Formula, Space group, Method, Result, experiment
Mg2Mn3Se3S2, I4/mmm, r2SCAN, density-of-states mass of the electrons 1.74 mₑ; electron mass in the lightest direction 1.05 mₑ; electron mass in the heaviest direction 18.07 mₑ; electrons' distance to the next band at their edge 0.19 eV; density-of-states mass of the holes 0.81 mₑ; hole mass in the lightest direction 0.26 mₑ, -
KPb2Ta3O10, P4/mmm, r2SCAN, density-of-states mass of the electrons 0.89 mₑ; electron mass in the lightest direction 0.30 mₑ; electrons' distance to the next band at their edge 0.22 eV; density-of-states mass of the holes 1.85 mₑ; hole mass in the lightest direction 0.51 mₑ; holes' distance to the next band at their edge 0.16 eV, -
NaBaBi, P-62m, r2SCAN+rVV10, density-of-states mass of the electrons 0.12 mₑ; electron mass in the lightest direction 0.12 mₑ; electron mass in the heaviest direction 0.18 mₑ; electrons' distance to the next band at their edge 0.20 eV; density-of-states mass of the holes 0.42 mₑ; hole mass in the lightest direction 0.14 mₑ, -
SrBi2O6, P-31m, r2SCAN, density-of-states mass of the electrons 0.43 mₑ; electron mass in the lightest direction 0.40 mₑ; electron mass in the heaviest direction 0.55 mₑ; electrons' distance to the next band at their edge 2.27 eV; density-of-states mass of the holes 8.59 mₑ; hole mass in the lightest direction 2.81 mₑ, -
CaBi2O4, I4/mmm, r2SCAN, density-of-states mass of the electrons 0.35 mₑ; electron mass in the lightest direction 0.22 mₑ; electron mass in the heaviest direction 0.92 mₑ; electrons' distance to the next band at their edge 3.34 eV; density-of-states mass of the holes 2.54 mₑ; hole mass in the lightest direction 0.78 mₑ, -
CaLu2Te2Br4, C2/m, r2SCAN+rVV10, density-of-states mass of the electrons 1.59 mₑ; electron mass in the lightest direction 0.55 mₑ; electron mass in the heaviest direction 1.31 mₑ; electrons' distance to the next band at their edge 0.60 eV; density-of-states mass of the holes 1.79 mₑ; hole mass in the lightest direction 0.24 mₑ, -
Zn3Te2I2, P-4m2, r2SCAN+D4, "density-of-states mass of the electrons 0.20 mₑ; electrons' least distance to the next band, among the states near their edge 0.80 eV; electron mass in the lightest direction 0.19 mₑ; electron mass in the heaviest direction 0.23 mₑ; electrons' distance to the next band at their edge 0.92 eV; density-of-states mass of the holes 2.04 mₑ", -
Ni2Cr2S5, C2/m, r2SCAN, density-of-states mass of the electrons 6.09 mₑ; electron mass in the lightest direction 0.93 mₑ; electron mass in the heaviest direction 20.6 mₑ; electrons' distance to the next band at their edge 0.15 eV; density-of-states mass of the holes 1.20 mₑ; hole mass in the lightest direction 0.83 mₑ, -
indium(III) telluride (In2Te3), Pmmn, r2SCAN+rVV10, density-of-states mass of the electrons 0.26 mₑ; electron mass in the lightest direction 0.16 mₑ; electron mass in the heaviest direction 0.48 mₑ; electrons' distance to the next band at their edge 0.35 eV; density-of-states mass of the holes 1.14 mₑ; hole mass in the lightest direction 0.24 mₑ, "In2Te3 (α, F-43m): hole mass = 1.23 m_e; In2Te3 (α, cubic, F-43m): electron mass = 0.7 m_e"
sodium hydrosulfide (NaSH), P4mm, r2SCAN+rVV10, density-of-states mass of the electrons 0.45 mₑ; electron mass in the lightest direction 0.37 mₑ; electron mass in the heaviest direction 0.51 mₑ; electrons' distance to the next band at their edge 2.14 eV; density-of-states mass of the holes 5.21 mₑ; hole mass in the lightest direction 1.06 mₑ, -
orthorhombic distrontium germanide, Pnma, r2SCAN+rVV10, density-of-states mass of the electrons 0.34 mₑ; electron mass in the lightest direction 0.14 mₑ; electron mass in the heaviest direction 0.62 mₑ; electrons' distance to the next band at their edge 0.37 eV; density-of-states mass of the holes 1.74 mₑ; hole mass in the lightest direction 0.42 mₑ, -
MnSbSe2I, C2/m, r2SCAN+rVV10, density-of-states mass of the electrons 1.38 mₑ; electron mass in the lightest direction 0.19 mₑ; electron mass in the heaviest direction 3.06 mₑ; electrons' distance to the next band at their edge 0.19 eV; density-of-states mass of the holes 4.41 mₑ; hole mass in the lightest direction 0.80 mₑ, -